Simulation summary

Crystal & Space group & System & Theory & Result \\
\hline
Ti$_2$CN & R$\bar{3}$m, rhombohedral & - & DFT (r2SCAN) & weighted surface energy of the Wulff shape 1.57 J/m^2; largest {hkl} Wulff area fraction 100 %; equilibrium crystal shape (ECS) flatness 1; elongation of the equilibrium crystal habit 1; sphericity of the Wulff shape 0.81; formation energy at a particle size of 5 nm -1.356 eV atom⁻¹ \\
MoZrN & P4/nmm, tetragonal & - & DFT-PBEsol & weighted surface energy of the Wulff shape 1.94 J/m^2; largest {hkl} Wulff area fraction 55 %; equilibrium crystal shape (ECS) flatness 1.36; elongation of the equilibrium crystal habit 1; sphericity of the Wulff shape 0.81; formation energy at a particle size of 5 nm -1.026 eV atom⁻¹ \\
Zr$_3$GeO$_8$ & I$\bar{4}$2m, tetragonal & - & DFT (r2SCAN) & weighted surface energy of the Wulff shape 1.545 J/m^2; largest {hkl} Wulff area fraction 36 %; equilibrium crystal shape (ECS) flatness 1.12; elongation of the equilibrium crystal habit 1; sphericity of the Wulff shape 0.96; formation energy at a particle size of 5 nm -3.137 eV atom⁻¹ \\
Zn$_2$NiTi$_3$ & P4/mmm, tetragonal & - & r²SCAN+rVV10 & weighted surface energy of the Wulff shape 2.124 J/m^2; largest {hkl} Wulff area fraction 42 %; equilibrium crystal shape (ECS) flatness 1.06; elongation of the equilibrium crystal habit 1; sphericity of the Wulff shape 0.96; formation energy at a particle size of 5 nm -0.026 eV atom⁻¹ \\
Ti$_3$MgN$_4$ & Pm$\bar{3}$m, cubic & - & DFT (r2SCAN) & weighted surface energy of the Wulff shape 1.369 J/m^2; largest {hkl} Wulff area fraction 100 %; equilibrium crystal shape (ECS) flatness 1; elongation of the equilibrium crystal habit 1; sphericity of the Wulff shape 0.81; formation energy at a particle size of 5 nm -1.642 eV atom⁻¹ \\
HfBaN$_2$ & P4/nmm, tetragonal & - & DFT-PBEsol & weighted surface energy of the Wulff shape 0.90 J/m^2; largest {hkl} Wulff area fraction 45 %; equilibrium crystal shape (ECS) flatness 1.83; elongation of the equilibrium crystal habit 1; sphericity of the Wulff shape 0.84; formation energy at a particle size of 5 nm -1.301 eV atom⁻¹ \\
InAuHo & P$\bar{6}$2m, hexagonal & - & DFT-PBEsol & weighted surface energy of the Wulff shape 1.25 J/m^2; equilibrium crystal shape (ECS) flatness 1.141; elongation of the equilibrium crystal habit 1; sphericity of the Wulff shape 0.96; formation energy at a particle size of 5 nm -0.588 eV atom⁻¹ \\
SrTlCl$_3$ & Pnma, orthorhombic & - & r²SCAN+rVV10 & weighted surface energy of the Wulff shape 0.33 J/m^2; largest {hkl} Wulff area fraction 38 %; equilibrium crystal shape (ECS) flatness 1.028; elongation of the equilibrium crystal habit 1.03; sphericity of the Wulff shape 0.91; formation energy at a particle size of 5 nm -2.118 eV atom⁻¹ \\
Ag$_2$Pt$_3$Sr & P6/mmm, hexagonal & face: (1 0 2) & DFT (r2SCAN) & weighted surface energy of the Wulff shape 1.26 J/m^2; largest {hkl} Wulff area fraction 31 %; equilibrium crystal shape (ECS) flatness 1; elongation of the equilibrium crystal habit 1.08; sphericity of the Wulff shape 0.97; formation energy at a particle size of 5 nm -0.279 eV atom⁻¹ \\
TiSc$_2$N$_3$ & C2/m, monoclinic & - & DFT (r2SCAN) & weighted surface energy of the Wulff shape 1.39 J/m^2; equilibrium crystal shape (ECS) flatness 1; elongation of the equilibrium crystal habit 1; sphericity of the Wulff shape 0.81; formation energy at a particle size of 5 nm -1.964 eV atom⁻¹ \\
Sc$_4$Sb$_3$Te & P6$_3$/mmc, hexagonal & - & r²SCAN+rVV10 & weighted surface energy of the Wulff shape 1.07 J/m^2; equilibrium crystal shape (ECS) flatness 1.047; elongation of the equilibrium crystal habit 1; sphericity of the Wulff shape 0.96; formation energy at a particle size of 5 nm -1.002 eV atom⁻¹ \\
Al$_5$Pd$_2$ & P6$_3$/mmc, hexagonal & - & DFT (r2SCAN) & weighted surface energy of the Wulff shape 1.061 J/m^2; largest {hkl} Wulff area fraction 44 %; equilibrium crystal shape (ECS) flatness 1; elongation of the equilibrium crystal habit 1.09; sphericity of the Wulff shape 0.98; formation energy at a particle size of 5 nm -0.383 eV atom⁻¹ \\
AlIn$_3$O$_6$ & Ia$\bar{3}$, cubic & - & DFT (r2SCAN) & weighted surface energy of the Wulff shape 1.01 J/m^2; largest {hkl} Wulff area fraction 96 %; equilibrium crystal shape (ECS) flatness 1; elongation of the equilibrium crystal habit 1; sphericity of the Wulff shape 0.86; formation energy at a particle size of 5 nm -2.041 eV atom⁻¹ \\